First-principles data

We ran r2SCAN+rVV10 on tin cluster (n = 3) on a bare alpha-phase Al2O3(0001) substrate (most stable isomer lying flat on the surface) and found that its shortest Sn-Sn distance within the cluster is 3.09 Å, its shortest distance to a surface O atom is 2.30 Å, its net Bader charge on the cluster is 0.39 e, its net Hirshfeld spin moment on the cluster is 0.0 μB and its adhesion energy against the free cluster frozen in this shape (positive if bound) is 3.43 eV.